Computed values

Q: What does HSE06 on r2SCAN geometries give for an In atom (neighbours O at 2.11, 2.12, 2.14, 2.23, 2.29 and 2.32 Å; nearest metal Ga at 3.07 Å; 5.43 Å from the defect) at an O vacancy (charge +1; the missing O was bonded to 3 In; nearest metals In at 2.1 Å, In at 2.3 Å, In at 2.4 Å, Ga at 3.6 Å and Zn at 3.7 Å) in reduced-density amorphous InGaZnO4 (ρ = 5.53 g cm⁻³) (remark: not checked against measurements; a learned potential made the glass; this method's Ga and In couplings were 30 to 70% too small in two measured radicals; the isotropic part lacks core polarization; this form is never the stable one in HSE06)?
A: The isotropic ¹¹⁵In hyperfine coupling is 115 MHz, the principal ¹¹⁵In hyperfine value (smallest in size) is 113 MHz, the principal ¹¹⁵In hyperfine value (middle in size) is 113 MHz and the principal ¹¹⁵In hyperfine value (largest in size) is 118 MHz.